Crystal; Theory; Remark; k_edge per path for hopping along the step foot (T = 25 °C) [s⁻¹]; k_edge per path for hopping along the step foot (T = 100 °C) [s⁻¹]; k_edge per path for hopping along the step foot (T = 250 °C) [s⁻¹]; k_edge per path for hopping along the step foot (T = 400 °C) [s⁻¹]
a single Pd adatom at an A step (with a square microfacet) of Ru(0001); transition-state theory on PBEsol; the same calculation in r2SCAN+rVV10 missed its lab check on barriers; 260; 30000; 6.4e+06; 1.3e+08